Simulation summary

According to HSE06 + spin-orbit coupling, electrons in HfGe2O6 (C2/c) has a thermoelectric power at 900 K and a carrier density of 1e+18 cm⁻³ of -565 μV/K, a thermoelectric power at 900 K and a carrier density of 1e+19 cm⁻³ of -368 μV/K, a thermoelectric power at 900 K and a carrier density of 1e+20 cm⁻³ of -184 μV/K and a thermoelectric power at 900 K and a carrier density of 1e+21 cm⁻³ of -63 μV/K.

According to HSE06 + spin-orbit coupling, electrons in the conduction band of Ba2Nb2O7 (#12) has a thermoelectric power at 900 K and a carrier density of 1e+18 cm⁻³ of -702 μV/K, a thermoelectric power at 900 K and a carrier density of 1e+19 cm⁻³ of -504 μV/K, a thermoelectric power at 900 K and a carrier density of 1e+20 cm⁻³ of -312 μV/K and a thermoelectric power at 900 K and a carrier density of 1e+21 cm⁻³ of -148 μV/K.

At the r²SCAN + spin-orbit coupling level, electrons in the conduction band of Se2SrTe (#6) (remark: The undoped crystal's own electrons and holes change the coefficient by 10 μV/K or more up to 10¹⁸ per cm³ at 600 K and up to 10¹⁹ at 900 K, and the second set's often at heavier doping and lower temperature too. Those values hang on the gap, and on giving electrons and holes the same relaxation time. r2SCAN usually makes a gap too narrow. HSE06 gives these bands a gap of 0.78 eV) shows a thermoelectric power at 900 K and a carrier density of 1e+18 cm⁻³ of -206 μV/K, a thermoelectric power at 900 K and a carrier density of 1e+19 cm⁻³ of -324 μV/K, a thermoelectric power at 900 K and a carrier density of 1e+20 cm⁻³ of -196 μV/K and a thermoelectric power at 900 K and a carrier density of 1e+21 cm⁻³ of -91 μV/K.

According to r²SCAN + spin-orbit coupling, free holes in HfPd4Sb4Ti2 (#121) (remark: The undoped crystal's own electrons and holes change the coefficient by 10 μV/K or more up to 10¹⁸ per cm³ at 600 K and up to 10¹⁹ at 900 K, and the second set's often at heavier doping and lower temperature too. Those values hang on the gap, and on giving electrons and holes the same relaxation time) has a thermoelectric power at 900 K and a carrier density of 1e+18 cm⁻³ of 111 μV/K, a thermoelectric power at 900 K and a carrier density of 1e+19 cm⁻³ of 364 μV/K, a thermoelectric power at 900 K and a carrier density of 1e+20 cm⁻³ of 377 μV/K and a thermoelectric power at 900 K and a carrier density of 1e+21 cm⁻³ of 190 μV/K.

At the HSE06 + spin-orbit coupling level, free holes in O4VY (#141) shows a thermoelectric power at 900 K and a carrier density of 1e+18 cm⁻³ of 866 μV/K, a thermoelectric power at 900 K and a carrier density of 1e+19 cm⁻³ of 668 μV/K, a thermoelectric power at 900 K and a carrier density of 1e+20 cm⁻³ of 470 μV/K and a thermoelectric power at 900 K and a carrier density of 1e+21 cm⁻³ of 275 μV/K.

According to HSE06 + spin-orbit coupling, free holes in tetragonal O3W (#129) has a thermoelectric power at 900 K and a carrier density of 1e+18 cm⁻³ of 755 μV/K, a thermoelectric power at 900 K and a carrier density of 1e+19 cm⁻³ of 557 μV/K, a thermoelectric power at 900 K and a carrier density of 1e+20 cm⁻³ of 358 μV/K and a thermoelectric power at 900 K and a carrier density of 1e+21 cm⁻³ of 164 μV/K.

According to r²SCAN + spin-orbit coupling, electrons in the conduction band of WC-type TeZr (remark: The undoped crystal's own electrons and holes change the coefficient by 10 μV/K or more up to 10²⁰ per cm³ at 300 K, up to 10²¹ at 600 K and up to 10²¹ at 900 K, and the second set's often at heavier doping and lower temperature too. Those values, of which some even have their sign reversed, hang on the overlap, and on giving electrons and holes the same relaxation time. r2SCAN can close a real gap. HSE06 gives these bands no gap) has a thermoelectric power at 900 K and a carrier density of 1e+18 cm⁻³ of 26 μV/K, a thermoelectric power at 900 K and a carrier density of 1e+19 cm⁻³ of 24 μV/K, a thermoelectric power at 900 K and a carrier density of 1e+20 cm⁻³ of 10 μV/K and a thermoelectric power at 900 K and a carrier density of 1e+21 cm⁻³ of -108 μV/K.

According to HSE06 + spin-orbit coupling, electrons in the conduction band of Cd4Te5Zn (#160) has a thermoelectric power at 900 K and a carrier density of 1e+18 cm⁻³ of -358 μV/K, a thermoelectric power at 900 K and a carrier density of 1e+19 cm⁻³ of -176 μV/K and a thermoelectric power at 900 K and a carrier density of 1e+20 cm⁻³ of -58 μV/K.

At the HSE06 + spin-orbit coupling level, free holes in CHf2N4 (#164) shows a thermoelectric power at 900 K and a carrier density of 1e+18 cm⁻³ of 749 μV/K, a thermoelectric power at 900 K and a carrier density of 1e+19 cm⁻³ of 550 μV/K, a thermoelectric power at 900 K and a carrier density of 1e+20 cm⁻³ of 353 μV/K and a thermoelectric power at 900 K and a carrier density of 1e+21 cm⁻³ of 166 μV/K.

According to r²SCAN + spin-orbit coupling, electrons in the conduction band of O4Pb3 (#135) has a thermoelectric power at 900 K and a carrier density of 1e+18 cm⁻³ of -523 μV/K, a thermoelectric power at 900 K and a carrier density of 1e+19 cm⁻³ of -327 μV/K and a thermoelectric power at 900 K and a carrier density of 1e+20 cm⁻³ of -150 μV/K.

According to HSE06, electrons in the conduction band of NSm (#225) has a thermoelectric power at 900 K and a carrier density of 1e+18 cm⁻³ of -253 μV/K, a thermoelectric power at 900 K and a carrier density of 1e+19 cm⁻³ of -349 μV/K and a thermoelectric power at 900 K and a carrier density of 1e+20 cm⁻³ of -180 μV/K.

At the HSE06 + spin-orbit coupling level, free holes in Li3O4Ta (#13) shows a thermoelectric power at 900 K and a carrier density of 1e+18 cm⁻³ of 878 μV/K, a thermoelectric power at 900 K and a carrier density of 1e+19 cm⁻³ of 679 μV/K, a thermoelectric power at 900 K and a carrier density of 1e+20 cm⁻³ of 481 μV/K and a thermoelectric power at 900 K and a carrier density of 1e+21 cm⁻³ of 288 μV/K.

At the HSE06 + spin-orbit coupling level, electrons in the conduction band of BeN2Sn (#33) shows a thermoelectric power at 900 K and a carrier density of 1e+18 cm⁻³ of -465 μV/K, a thermoelectric power at 900 K and a carrier density of 1e+19 cm⁻³ of -271 μV/K and a thermoelectric power at 900 K and a carrier density of 1e+20 cm⁻³ of -108 μV/K.

According to HSE06 + spin-orbit coupling, free holes in F6MgSi (#148) (remark: The holes are so heavy that they may hop rather than move in bands, which the calculation assumes) has a thermoelectric power at 900 K and a carrier density of 1e+18 cm⁻³ of 934 μV/K, a thermoelectric power at 900 K and a carrier density of 1e+19 cm⁻³ of 736 μV/K, a thermoelectric power at 900 K and a carrier density of 1e+20 cm⁻³ of 538 μV/K and a thermoelectric power at 900 K and a carrier density of 1e+21 cm⁻³ of 339 μV/K.

At the r²SCAN + spin-orbit coupling level, electrons in the conduction band of C2H8Li2N10O3 (#2) (remark: The electrons are so heavy that they may hop rather than move in bands, which the calculation assumes) shows a thermoelectric power at 900 K and a carrier density of 1e+18 cm⁻³ of -742 μV/K, a thermoelectric power at 900 K and a carrier density of 1e+19 cm⁻³ of -544 μV/K, a thermoelectric power at 900 K and a carrier density of 1e+20 cm⁻³ of -345 μV/K and a thermoelectric power at 900 K and a carrier density of 1e+21 cm⁻³ of -141 μV/K.

According to HSE06 + spin-orbit coupling, free holes in Bi2ILuO4 (#123) has a thermoelectric power at 900 K and a carrier density of 1e+18 cm⁻³ of 716 μV/K, a thermoelectric power at 900 K and a carrier density of 1e+19 cm⁻³ of 517 μV/K, a thermoelectric power at 900 K and a carrier density of 1e+20 cm⁻³ of 320 μV/K and a thermoelectric power at 900 K and a carrier density of 1e+21 cm⁻³ of 136 μV/K.

At the HSE06 + spin-orbit coupling level, electrons in the conduction band of Bi2Mg2Sr (#164) shows a thermoelectric power at 900 K and a carrier density of 1e+18 cm⁻³ of -287 μV/K, a thermoelectric power at 900 K and a carrier density of 1e+19 cm⁻³ of -408 μV/K, a thermoelectric power at 900 K and a carrier density of 1e+20 cm⁻³ of -250 μV/K and a thermoelectric power at 900 K and a carrier density of 1e+21 cm⁻³ of -99 μV/K.

According to HSE06 + spin-orbit coupling, electrons in the conduction band of AgP2 (#14) has a thermoelectric power at 900 K and a carrier density of 1e+18 cm⁻³ of -653 μV/K, a thermoelectric power at 900 K and a carrier density of 1e+19 cm⁻³ of -458 μV/K, a thermoelectric power at 900 K and a carrier density of 1e+20 cm⁻³ of -276 μV/K and a thermoelectric power at 900 K and a carrier density of 1e+21 cm⁻³ of -146 μV/K.

At the HSE06 + spin-orbit coupling level, electrons in the conduction band of gamma-Cl2Pd shows a thermoelectric power at 900 K and a carrier density of 1e+18 cm⁻³ of -684 μV/K, a thermoelectric power at 900 K and a carrier density of 1e+19 cm⁻³ of -486 μV/K, a thermoelectric power at 900 K and a carrier density of 1e+20 cm⁻³ of -292 μV/K and a thermoelectric power at 900 K and a carrier density of 1e+21 cm⁻³ of -127 μV/K.

According to HSE06 + spin-orbit coupling, electrons in Hg2BeTe3 (Cmc21) has a thermoelectric power at 900 K and a carrier density of 1e+18 cm⁻³ of -375 μV/K, a thermoelectric power at 900 K and a carrier density of 1e+19 cm⁻³ of -209 μV/K and a thermoelectric power at 900 K and a carrier density of 1e+20 cm⁻³ of -131 μV/K.

According to HSE06 + spin-orbit coupling, electrons in the conduction band of strontium sulfoapatite (O24P6SSr10) has a thermoelectric power at 900 K and a carrier density of 1e+18 cm⁻³ of -624 μV/K, a thermoelectric power at 900 K and a carrier density of 1e+19 cm⁻³ of -426 μV/K, a thermoelectric power at 900 K and a carrier density of 1e+20 cm⁻³ of -234 μV/K and a thermoelectric power at 900 K and a carrier density of 1e+21 cm⁻³ of -66 μV/K.

At the HSE06 + spin-orbit coupling level, free holes in Ba2O6PtZr (#225) shows a thermoelectric power at 900 K and a carrier density of 1e+18 cm⁻³ of 811 μV/K, a thermoelectric power at 900 K and a carrier density of 1e+19 cm⁻³ of 613 μV/K, a thermoelectric power at 900 K and a carrier density of 1e+20 cm⁻³ of 414 μV/K and a thermoelectric power at 900 K and a carrier density of 1e+21 cm⁻³ of 217 μV/K.

According to HSE06 + spin-orbit coupling, free holes in CuO2Rh (#194) has a thermoelectric power at 900 K and a carrier density of 1e+18 cm⁻³ of 854 μV/K, a thermoelectric power at 900 K and a carrier density of 1e+19 cm⁻³ of 655 μV/K, a thermoelectric power at 900 K and a carrier density of 1e+20 cm⁻³ of 457 μV/K and a thermoelectric power at 900 K and a carrier density of 1e+21 cm⁻³ of 259 μV/K.

According to r²SCAN + spin-orbit coupling, holes in GeAs2O7 (P-1) (remark: The holes are so heavy that they may hop rather than move in bands, which the calculation assumes) has a thermoelectric power at 900 K and a carrier density of 1e+18 cm⁻³ of 810 μV/K, a thermoelectric power at 900 K and a carrier density of 1e+19 cm⁻³ of 612 μV/K, a thermoelectric power at 900 K and a carrier density of 1e+20 cm⁻³ of 413 μV/K and a thermoelectric power at 900 K and a carrier density of 1e+21 cm⁻³ of 214 μV/K.

At the HSE06 + spin-orbit coupling level, free holes in AsAu3S3 (#161) shows a thermoelectric power at 900 K and a carrier density of 1e+18 cm⁻³ of 741 μV/K, a thermoelectric power at 900 K and a carrier density of 1e+19 cm⁻³ of 543 μV/K, a thermoelectric power at 900 K and a carrier density of 1e+20 cm⁻³ of 348 μV/K and a thermoelectric power at 900 K and a carrier density of 1e+21 cm⁻³ of 177 μV/K.

According to r²SCAN + spin-orbit coupling, free holes in O7STe2 (#31) has a thermoelectric power at 900 K and a carrier density of 1e+18 cm⁻³ of 774 μV/K, a thermoelectric power at 900 K and a carrier density of 1e+19 cm⁻³ of 576 μV/K, a thermoelectric power at 900 K and a carrier density of 1e+20 cm⁻³ of 378 μV/K and a thermoelectric power at 900 K and a carrier density of 1e+21 cm⁻³ of 183 μV/K.

According to HSE06 + spin-orbit coupling, electrons in La2Ti3O9 (C2/m) has a thermoelectric power at 900 K and a carrier density of 1e+18 cm⁻³ of -668 μV/K, a thermoelectric power at 900 K and a carrier density of 1e+19 cm⁻³ of -470 μV/K, a thermoelectric power at 900 K and a carrier density of 1e+20 cm⁻³ of -275 μV/K and a thermoelectric power at 900 K and a carrier density of 1e+21 cm⁻³ of -104 μV/K.

According to r²SCAN + spin-orbit coupling, holes in BaZnF4 (Cmc21) has a thermoelectric power at 900 K and a carrier density of 1e+18 cm⁻³ of 871 μV/K, a thermoelectric power at 900 K and a carrier density of 1e+19 cm⁻³ of 673 μV/K, a thermoelectric power at 900 K and a carrier density of 1e+20 cm⁻³ of 474 μV/K and a thermoelectric power at 900 K and a carrier density of 1e+21 cm⁻³ of 273 μV/K.

According to HSE06 + spin-orbit coupling, free holes in BeCu2SiTe4 (#121) has a thermoelectric power at 900 K and a carrier density of 1e+18 cm⁻³ of 238 μV/K, a thermoelectric power at 900 K and a carrier density of 1e+19 cm⁻³ of 376 μV/K, a thermoelectric power at 900 K and a carrier density of 1e+20 cm⁻³ of 211 μV/K and a thermoelectric power at 900 K and a carrier density of 1e+21 cm⁻³ of 91 μV/K.

According to r²SCAN + spin-orbit coupling, electrons in the conduction band of FNa5O16Si4Y4 (#82) has a thermoelectric power at 900 K and a carrier density of 1e+18 cm⁻³ of -556 μV/K, a thermoelectric power at 900 K and a carrier density of 1e+19 cm⁻³ of -358 μV/K and a thermoelectric power at 900 K and a carrier density of 1e+20 cm⁻³ of -173 μV/K.

According to HSE06 + spin-orbit coupling, free holes in AsBa2BiZn (#11) has a thermoelectric power at 900 K and a carrier density of 1e+18 cm⁻³ of 200 μV/K, a thermoelectric power at 900 K and a carrier density of 1e+19 cm⁻³ of 278 μV/K and a thermoelectric power at 900 K and a carrier density of 1e+20 cm⁻³ of 135 μV/K.

According to r²SCAN + spin-orbit coupling, free holes in Al2O7SiSr2 (#4) (remark: The holes are so heavy that they may hop rather than move in bands, which the calculation assumes) has a thermoelectric power at 900 K and a carrier density of 1e+18 cm⁻³ of 816 μV/K, a thermoelectric power at 900 K and a carrier density of 1e+19 cm⁻³ of 618 μV/K, a thermoelectric power at 900 K and a carrier density of 1e+20 cm⁻³ of 419 μV/K and a thermoelectric power at 900 K and a carrier density of 1e+21 cm⁻³ of 219 μV/K.